DFT results

Crystal	Space group	System	experimental value	Functional	Remark	Result
N3SiTi4	P63/mmc, No. 194	-	-	DFT (r2SCAN)	-	root-mean-square Fermi speed ⟨v_F²⟩^(1/2) 4.29 10⁵ m/s; a-axis plasma frequency 4.33 eV; intraband plasma frequency for b-axis polarisation 4.33 eV; plasma frequency along the c axis 4.46 eV
LiCrBr4	P2/c	-	-	r²SCAN+rVV10	-	E_form -1.29 eV/atom
Mg2TeSe	R3m	-	-	DFT (r2SCAN)	-	lattice thermal conductivity along the a axis at room temperature from the Boltzmann transport equation with r2SCAN 14.13 W/(m·K); r2SCAN lattice thermal conductivity κL in the b direction at room temperature from the phonon Boltzmann equation 14.13 W/(m·K); phonon thermal conductivity along the c axis at room temperature from r2SCAN Boltzmann transport calculations 11.33 W/(m·K); cutoff MFP giving half of the total lattice thermal conductivity at room temperature by the BTE with the r2SCAN meta-GGA 99.3 nm; mean κ_lat at room temperature with no phonon–isotope scattering (r2SCAN phonon BTE) 14.01 W/(m·K); four-phonon contribution to the total scattering rate of heat-carrying phonons at room temperature (BTE, r2SCAN) 14.7 %
AsCaCu	P63/mmc, No. 194	-	-	r²SCAN's bands fitted to HSE06's (with spin-orbit coupling)	-	electronic band gap used (HSE06 hybrid functional, spin-orbit effects included) 0.47 eV
In8La2Mg	P4/mmm, No. 123	-	-	DFT (r2SCAN)	-	density 6.84 g/cm3; energy above the lowest-energy combination of other phases 25 meV atom⁻¹; cohesive energy 3.05 eV/atom; density of states at the Fermi level 0.42 per eV per atom
marcasite-type FeP2	Pnnm	temperature: 300	-	Boltzmann equation in r²SCAN	-	lattice thermal conductivity (κxx + κyy + κzz)/3 at room temperature in r2SCAN 79.33 W/(m·K); κ_lat along the lowest-conductivity axis (T = 300 K, BTE, r²SCAN) 73.68 W/(m·K); lattice thermal conductivity anisotropy ratio κ_max/κ_min at room temperature (BTE, r2SCAN) 1.21; mean ratio of phonon line width to phonon frequency at room temperature (DFT-BTE, r2SCAN) 0.20 %; proportion of κL due to wave-like phonon tunnelling at room temperature (Boltzmann equation, r2SCAN) 0.00 %
Ho7S8	Fm-3m, No. 225	-	-	DFT (r2SCAN)	4f moments left out	magnetic moment per atom 0.00 Bohr magnetons per atom
LiO4RhTi	Imma, No. 74	-	LiO4RhTi (spinel, Fd-3m): density 4.94 g/cm³ (X-ray)	hybrid DFT (HSE06)	-	computed smallest direct band-gap energy Eg,dir 2.81 eV; computed SOC-corrected band gap 2.80 eV; density 5.00 g/cm3; energy above the lowest-energy combination of other phases -30 meV atom⁻¹
Ga3Mn5	Cmmm, No. 65	-	-	r²SCAN, with independent particles	-	imaginary part of the film's refractive index at 248 nm 2.40; 248 nm refractive index (RI) of the film 1.86
GaKTe2	I-42d, No. 122	-	-	DD-r²SCANH with spin-orbit coupling	-	bandgap difference (lowest direct − fundamental, DD-r2SCANH) 0.00 eV
W	Pm-3n	(210) surface	W (Im-3m): mean surface energy 2.8 J/m² (crystal-vapor)	DFT (r2SCAN)	-	surface energy 3.71 J/m^2
Cd2CuGaTe4	I-4, No. 82	-	-	r²SCAN+rVV10	-	shear modulus G 19 GPa; modulus of elasticity 51 GPa
CoInSc2	P4/mmm, No. 123	-	-	DFT-PBEsol	the magnetic order is undecided	magnetic moment per atom 0.12 Bohr magnetons per atom
AgInMg2Se4	Cm, No. 8	-	-	DFT (r2SCAN)	-	κL along the highest-κ direction at room temperature (r2SCAN, BTE) 1.69 W/(m·K)
wurtzite BP	-	-	-	hybrid DFT (HSE06)	-	κL along the highest-κL direction (BTE, HSE06, 300 K) 504.44 W/(m·K)
AgMg8	Cmcm, No. 63	-	-	DFT (r2SCAN)	-	incompressibility 45 GPa
Zr3SnO8	P1	temperature: 300	-	Boltzmann equation in r²SCAN	-	lattice thermal conductivity (κxx + κyy + κzz)/3 at room temperature in r2SCAN 6.77 W/(m·K); κ_lat along the lowest-conductivity axis (T = 300 K, BTE, r²SCAN) 6.11 W/(m·K); lattice thermal conductivity anisotropy ratio κ_max/κ_min at room temperature (BTE, r2SCAN) 1.24; mean ratio of phonon line width to phonon frequency at room temperature (DFT-BTE, r2SCAN) 1.81 %; proportion of κL due to wave-like phonon tunnelling at room temperature (Boltzmann equation, r2SCAN) 6.14 %
AlGa2N3	Imm2, No. 44	temperature: 300	-	hybrid DFT (HSE06)	-	lattice thermal conductivity along the c axis at room temperature (BTE, HSE06) 118.30 W/(m·K)
CaLi2O4Si	I-42m, No. 121	-	-	r²SCANh	-	computed energy band gap 7.15 eV
Na3WN3	Cc	-	-	a fit to the RPA's screening (on r²SCAN's bands)	-	screening parameter μ 1.21 Å⁻¹
Ag2MgSiTeSe3	Cm	temperature: 300, mass of: Ag, mass: 63.5	-	Boltzmann equation in r²SCAN, with Ag's mass set to 63.5	-	off-diagonal share of the phonon thermal conductivity at room temperature from r2SCAN Boltzmann transport with one atomic species assigned a different mass 16.65 %; four-phonon scattering fraction for heat-carrying modes at room temperature from the Boltzmann transport equation with r2SCAN and an altered atomic mass for one element 27.3 %; phonon mean free path at 50% cumulative lattice thermal conductivity at room temperature (BTE, r2SCAN, one element's mass changed) 13.2 nm; κL along a at room temperature (BTE, r2SCAN, one element's mass modified) 0.91 W/(m·K); r2SCAN lattice thermal conductivity κ_lat in the b direction at room temperature from the Boltzmann transport equation with one element's mass altered 1.03 W/(m·K); κL along c at room temperature (r2SCAN BTE, mass of one atomic species changed) 0.75 W/(m·K)
Ca2N (0001) surface	R-3m, No. 166	-	-	r²SCAN+rVV10	-	surface energy 0.57 J/m^2
Ga5Mn2Sc (0 0 1) surface	I4/mmm, No. 139	-	-	DFT (r2SCAN)	-	surface energy 1.29 J/m^2
Cs4P2Se9	C2/c	(010) surface	-	DFT (r2SCAN)	-	surface energy 0.13 J/m^2